r²SCAN+rVV10 gives the reaction SiH2CH3* + H* → SiH2* + CH4(g) (elimination from an adsorbed fragment; the group's CH3 leaves with the other site's H) at neighbouring atoms of two dimers in one row (Ge-SiH2CH3 and Ge-H) on H/Si(001)-(2×1), H-covered everywhere but the reaction site (surface cell area 2.36 nm²) a TS distance between the C and H atoms that become bonded of 1.22 Å, a d(Si–C) at the TS (bond cleaved) of 2.12 Å, a d(Ge–H) at the TS (bond cleaved) of 2.19 Å and a lower bound on the imaginary vibrational wavenumber of the transition state of 370 cm-1.

r²SCAN+rVV10 predicts that the reaction aniline → C6H6N* + H* (by C-H scission) on clean (101̄0) facet of Ru (0.92 nm² surface unit cell) (remark: r2SCAN+rVV10's magnetism here may be an artefact) has a dTS(C–H) of the bond cleaved in the reaction of 1.51 Å, a lower bound on the magnitude of the imaginary vibrational frequency at the transition state of 928 cm-1 and a ZPE correction to the transition-state energy, relative to the separated reactants of -0.19 eV.

r²SCAN+rVV10 gives the reaction C5H5* → C5H4* + H* (ligand's decomposition on a metal; following CpH → C5H5* + H) on unpassivated Rh(111) surface (surface cell area 0.99 nm²) (remark: r2SCAN+rVV10's magnetism here may be an artefact) a d(C–H) at the TS (bond cleaved) of 1.70 Å and a lower bound on the imaginary vibrational wavenumber of the transition state of 828 cm-1.

r²SCAN+rVV10 predicts that the reaction MeSO3H → CH3O3S* + H* (by C-H scission; MeSO3H = methanesulfonic acid) on clean (111) facet of Cu (0.88 nm² surface unit cell) has a dTS(C–H) of the bond cleaved in the reaction of 1.65 Å and a lower bound on the magnitude of the imaginary vibrational frequency at the transition state of 1080 cm-1.

r²SCAN+rVV10 predicts that the reaction Hf(MeCp)2Me(OMe) → C14H19HfO* + H* (by C-H scission; Hf(MeCp)2Me(OMe) = methoxo(methyl)bis(methylcyclopentadienyl)hafnium) on clean (110) facet of W (1.13 nm² surface unit cell) (remark: crowded by its periodic images) has a dTS(C–H) of the bond cleaved in the reaction of 1.48 Å, a lower bound on the magnitude of the imaginary vibrational frequency at the transition state of 1054 cm-1 and a ZPE correction to the transition-state energy, relative to the separated reactants of -0.26 eV.

r²SCAN+rVV10 predicts that the reaction hexyne → C6H9* + H* (by C-H scission, on the surface's metal atoms; hexyne = 3-hexyne) on clean TiN(100) surface (1.16 nm² surface unit cell) has a dTS(C–H) of the bond cleaved in the reaction of 1.64 Å, a lower bound on the magnitude of the imaginary vibrational frequency at the transition state of 800 cm-1 and a ZPE correction to the transition-state energy, relative to the separated reactants of -0.21 eV.

r²SCAN+rVV10 predicts that the reaction Hf(NMe2)4 → C8H23HfN4* + H* (by C-H scission; Hf(NMe2)4 = tetrakis(dimethylamido)hafnium) on bare C54-TiSi2(001) (1.57 nm² cell) (remark: the slab has a lower form) has a dTS(C–H) of the bond cleaved in the reaction of 1.62 Å and a lower bound on the magnitude of the imaginary vibrational frequency at the transition state of 774 cm-1.

r²SCAN+rVV10 predicts that the reaction Ru(dmpd)2 → C14H21Ru* + H* (by C-H scission; Ru(dmpd)2 = bis(2,4-dimethylpentadienyl)ruthenium) on clean (110) facet of Mo (1.12 nm² surface unit cell) has a dTS(C–H) of the bond cleaved in the reaction of 1.53 Å, a lower bound on the magnitude of the imaginary vibrational frequency at the transition state of 1000 cm-1 and a ZPE correction to the transition-state energy, relative to the separated reactants of -0.45 eV.

r²SCAN+rVV10 predicts that the reaction Ru(EtCp)(NC4H4) → C11H12NRu* + H* (by C-H scission; Ru(EtCp)(NC4H4) = (ethylcyclopentadienyl)(pyrrolyl)ruthenium) on bare Co(0001) (0.84 nm² cell) (remark: crowded by its periodic images) has a dTS(C–H) of the bond cleaved in the reaction of 1.69 Å and a lower bound on the magnitude of the imaginary vibrational frequency at the transition state of 982 cm-1.

r²SCAN+rVV10 predicts that the reaction C2H5* + H* → C2H6(g) (recombinative desorption) at two bonded surface atoms (Ga-C2H5 and N-H) on otherwise clean (101̄0)-oriented GaN surface (surface cell area 1.32 nm²) has a TS distance between the C and H atoms that become bonded of 1.38 Å, a d(Ga–C) at the TS (bond cleaved) of 2.20 Å, a d(N–H) at the TS (bond cleaved) of 1.46 Å and a lower bound on the imaginary vibrational wavenumber of the transition state of 1513 cm-1.

r²SCAN+rVV10 gives the reaction Ru(dmpd)2 → C14H21Ru* + H* (by C-H scission, on the surface's metal atoms; Ru(dmpd)2 = bis(2,4-dimethylpentadienyl)ruthenium) on bare cubic TaN(100), distorted (1.54 nm² surface unit cell) (remark: its electronic state is in doubt; other bonds change too; the ideal slab's distortion is peculiar to this cell) a dTS(C–H) of the bond cleaved in the reaction of 1.51 Å, a lower bound on the magnitude of the imaginary vibrational frequency at the transition state of 912 cm-1 and a ZPE correction to the transition-state energy, relative to the separated reactants of -0.25 eV.

r²SCAN+rVV10 predicts that the reaction CH3* + H* → CH4(g) (recombinative desorption) at two neighbouring top atoms (Ga-CH3 and Ga-H) on otherwise hydrogen-terminated GaN(0001) surface with one substitutional indium atom on the nearest same-sublattice top-layer site not bonded to the reaction site (H-covered to 0.75 monolayer, 1.05 nm² periodic surface cell) has a TS distance between the C and H atoms that become bonded of 1.34 Å, a d(Ga–C) at the TS (bond cleaved) of 2.20 Å, a d(Ga–H) at the TS (bond cleaved) of 1.97 Å and a lower bound on the imaginary vibrational wavenumber of the transition state of 1051 cm-1.

r²SCAN+rVV10 predicts that the reaction Ga(CH3)3(g) + H* → Ga(CH3)2* + CH4(g) (exchange with a surface group; the molecule's C atom bonds to the surface group's H atom, and the rest of the molecule stays on the surface) at a surface P atom on H-covered GaP(001)-2×2 (1.18 nm² periodic cell with one H atom on every dimer) has a TS distance between the C and H atoms that become bonded of 1.45 Å, a d(Ga–C) at the TS (bond cleaved) of 2.19 Å, a d(P–H) at the TS (bond cleaved) of 1.72 Å and a lower bound on the imaginary vibrational wavenumber of the transition state of 1082 cm-1.

r²SCAN+rVV10 gives the reaction CH3* + H* → CH4(g) (recombinative desorption) at the two atoms of one dimer (Si-CH3 and Si-H) on H/Si(001)-(2×1), H-covered everywhere but the reaction site (surface cell area 2.36 nm²) a TS distance between the C and H atoms that become bonded of 1.38 Å, a d(Si–C) at the TS (bond cleaved) of 2.13 Å, a d(Si–H) at the TS (bond cleaved) of 2.00 Å and a lower bound on the imaginary vibrational wavenumber of the transition state of 1220 cm-1.

r²SCAN+rVV10 predicts that the reaction BuPO3H2 → C4H10O3P* + H* (by C-H scission; BuPO3H2 = butylphosphonic acid) on clean (111) facet of Pt (1.07 nm² surface unit cell) (remark: its electronic state is in doubt) has a dTS(C–H) of the bond cleaved in the reaction of 1.51 Å and a lower bound on the magnitude of the imaginary vibrational frequency at the transition state of 963 cm-1.

r²SCAN+rVV10 gives the reaction Ga(CH3)3(g) + H* → Ga(CH3)2* + CH4(g) (exchange with a surface group; the molecule's C atom bonds to the surface group's H atom, and the rest of the molecule stays on the surface) at a surface P atom on H-covered In₀.₅Ga₀.₅P(001)-2×2 (1.28 nm² periodic cell with one H atom on every dimer) (remark: one random arrangement of the alloy) a TS distance between the C and H atoms that become bonded of 1.49 Å, a d(Ga–C) at the TS (bond cleaved) of 2.16 Å, a d(P–H) at the TS (bond cleaved) of 1.66 Å and a lower bound on the imaginary vibrational wavenumber of the transition state of 986 cm-1.

r²SCAN+rVV10 predicts that the reaction Mg(C5H5)2(g) + H* → MgC5H5* + C5H6(g) (exchange with a surface group; the molecule's C atom bonds to the surface group's H atom, and the rest of the molecule stays on the surface) at a surface N adatom on H-terminated InN(0001)-(2×2) with N adatoms (surface cell area 1.30 nm²) (remark: the saddle covers only a later part of the step) has a TS distance between the C and H atoms that become bonded of 1.28 Å, a TS bond length r(Mg–C), shortest of 5 bonds broken in the reaction of 2.42 Å, a TS bond length r(Mg–C), longest of 5 bonds broken in the reaction of 3.64 Å, a d(N–H) at the TS (bond cleaved) of 1.61 Å and a lower bound on the imaginary vibrational wavenumber of the transition state of 742 cm-1.

r²SCAN+rVV10 predicts that the reaction Ga(CH3)3(g) + H* → Ga(CH3)2* + CH4(g) (exchange with a surface group; the molecule's C atom bonds to the surface group's H atom, and the rest of the molecule stays on the surface) at a surface P atom on H-covered InP(001)-2×2 (1.39 nm² periodic cell with one H atom on every dimer) has a TS distance between the C and H atoms that become bonded of 1.49 Å, a d(Ga–C) at the TS (bond cleaved) of 2.16 Å, a d(P–H) at the TS (bond cleaved) of 1.66 Å and a lower bound on the imaginary vibrational wavenumber of the transition state of 1010 cm-1.

r²SCAN+rVV10 predicts that the reaction aniline → C6H6N* + H* (by C-H scission) on clean (111) facet of Ir (1.02 nm² surface unit cell) has a dTS(C–H) of the bond cleaved in the reaction of 1.55 Å and a lower bound on the magnitude of the imaginary vibrational frequency at the transition state of 896 cm-1.